According to DFT-r2SCAN, interstitial Cl atom in a symmetric Ru(0001)/amorphous HfO2/Ru(0001) structure (interface 1, 1.8 Å from the electrode's surface plane, 10.5×10¹³ /cm²) (remark: one site in one model) has a number of Bader electrons that the electrode gains from the defect of -0.41, a length of the Cl atom's shortest bond, to Ru of 2.380 Å and a Bader charge of the Cl atom of -0.48 e. According to DFT-PBEsol, Y substituting for Hf in a stack of amorphous HfO2 sandwiched between TiN(001) electrodes, with 5.2 nm⁻² of excess O (N = 8.6×10¹³ cm⁻², 2.8 Å from the electrode's outermost plane at interface 1, site with 1 N and 7 O bonds) (remark: one site in one model) has a number of Bader electrons that the electrode gains from the defect of -0.31 and a Bader charge of the Y atom of 2.17 e.